Calculated properties

## wurtzite beryllium oxide, vacancy-vacancy pair (V_O–V_O), q = -2
DFT (r2SCAN) results
remark: leaves out electrons in basins with no nucleus
mean Bader charge per atom for 2 O atoms lying 3.0 Å from the defect center: -1.74 e
Bader effective charge of an individual Be atom at a distance of 3.3 Å from the defect center: 1.67 e
mean Bader charge per atom for 4 O atoms lying 3.5 Å from the defect center: -1.74 e
Bader effective charge of an individual O atom at a distance of 3.6 Å from the defect center: -1.72 e
Bader effective charge of an individual O atom at a distance of 5.7 Å from the defect center: -1.70 e

## clean GaSb(110), reaction InCl(g) → InCl* (adsorption of a growth species), 1.58 nm² cell
ωB97M-V//r2SCAN+rVV10 results
remark: not checked against measurements
energy of the adsorbed system relative to the separated surface and adsorbate: -1.39 eV